With DFT-r2SCAN, we obtain for ScSe2 (Pnma) a theoretical density of 4.45 g/cm3, an E_compound − E_competing phases of 142 meV/atom and a cohesive energy per atom of 4.53 eV atom⁻¹. With Meep, on r²SCAN with the gap of HSE06, we obtain for K4Dy3BiSe8 (R-3m) an extinction ratio of the wire grid at 193 nm of 35.7 dB and a wire-grid transmittance T at λ = 193 nm of 27 %.